Computed values

Calculations on MgZn2Cd2HgTe6 (Cm) with HSE06 yield an average volume per atom of 32.9 A^3/atom.
Calculations on MoPd5 (Cmmm) with PBEsol yield a bulk elastic modulus of 221 GPa.
With HSE06, we obtain for Zr4GaB (P4/mcc) (remark: doubtful: it includes the strain energy of another functional's geometry) an E_f of -0.41 eV atom⁻¹.
Calculations on Sc2PdAg (Fm-3m) with AM05 (remark: without LO-TO splitting) yield a highest Γ-point phonon frequency of 234 cm⁻¹.
Calculations on the (11-20) V4InC2Sb surface (P-6m2) (slab thickness = 4.6 Å) with HISS yield a mean density of states in a window of roughly ±0.2 eV centred on EF of 0.393 states/eV per atom.
With HISS, we obtain for the (100) Zr8Au surface (I4/mmm) (slab thickness = 4.8 Å) a computed band gap of 0.00 eV.
When undoped Ca2Sb2O7 (weberite, Imma) is measured, the band gap is 3.9 eV. Calculations on Sb-site Bi in pyrochlore Ca2Sb2O7 (1 out of 8) with HSE06 (remark: doubtful) yield a computed largest eigenvalue gap in the neighborhood of the Fermi level of 0.882 eV.
Calculations on Hf-site Sc in Hf2TaNbGe2 (Immm) (1 out of 10) with r²SCAN yield a lattice parameter a of 3.829 angstrom, a unit cell dimension b of 3.882 angstrom, a unit cell dimension c of 14.76 angstrom, an average nearest-neighbor distance at the 5-coordinate dopant site of 2.786 angstrom and a change in cell volume per atom of 0.248 %.
Calculations on Ge-site Al in K4Au7Ge2 (R-3m) (1 out of 4) with r²SCAN yield a mean density of states in a window of roughly ±0.4 eV centred on EF of 0.233 states/eV per atom.
With r²SCAN, we obtain for K2VFCl4 (P4/mmm) a mean density of states in a window of roughly ±0.4 eV centred on EF of 0.330 states/eV per atom, an electron spin polarization in an energy window around EF of 100 % and a highest spin moment of any atom of 1.627 μ_B.
With vdW-DF3-opt2, we obtain for Mg7CuO8 (P4/mmm) a mean density of states in a window of roughly ±0.4 eV centred on EF of 0.136 states/eV per atom.
With rev-vdW-DF2, we obtain for TiBr2 (C2/m) (remark: doubtful: the gap is so narrow that the bands may be crossed or inverted) a computed direct gap Eg,dir of 0.201 eV.